Simulation summary

formula & space group & method & result \\
\hline
Sc2FeRu3 & R-3m & r2SCAN + SOC & magnetic anisotropy constant -1.20 MJ/m³; magnetic anisotropy energy -0.71 meV per magnetic atom \\
tetragonal Y4CuAg & P4/mmm, no. 123 & r2SCAN meta-GGA & electrons outside the atoms per formula unit 0.39 \\